First-principles data

CuIn5 [P4/mmm], -4.5% biaxial strain in the (100) plane | vdW-DF3-opt1 | theoretical E_gap: 0.00 eV
Mg₂Cd₆S₅Se₃ [No. 156] | optB88-vdW | theoretical E_gap: 1.00 eV